Calculations on Sb in the Σ5 (001) twist grain boundary of BCC Mo (one solute per 0.99 nm² of boundary area) with DFT (PBEsol) (remark: only its sign in r2SCAN was checked against measurements) yield a Rice-Wang embrittlement energy per solute atom, signed negative for embrittlers and positive for cohesion enhancers, solute at its lowest-energy site on either fracture surface of -2.77 eV.

Calculations on palladium at the Σ13 (431)[-111] symmetric tilt boundary of face-centered cubic Cu (one solute per 0.98 nm² of boundary area) with DFT (PBEsol) (remark: only its sign in r2SCAN was checked against measurements) yield a solute-induced change in the work of separation per solute atom in the Rice-Wang model, solute staying where cleavage leaves it (negative = embrittling) of 0.26 eV.

Calculations on Cu substituting for Ni at the Σ5 (210)[001] symmetric tilt grain boundary in CsCl-type NiAl (one solute atom per 0.73 nm²) with DFT (PBEsol) (remark: not checked against measurements) yield a Rice-Wang embrittlement energy per solute atom, signed negative for embrittlers and positive for cohesion enhancers, solute at its lowest-energy site on either fracture surface of -0.48 eV.